NaInUCl6 [P-31c, no. 163] was studied in r2SCAN+U, where its EFG tensor eigenvalue Vzz for Na equals 0.086 ×10²¹ V/m², its quadrupole asymmetry parameter for sodium equals 0.00, its Na quadrupolar coupling constant CQ (absolute value) equals 0.215 MHz, its highest nuclear quadrupole resonance frequency of sodium equals 0.108 MHz, its EFG tensor eigenvalue Vzz for In equals -0.198 ×10²¹ V/m² and its quadrupole asymmetry parameter for indium equals 0.00.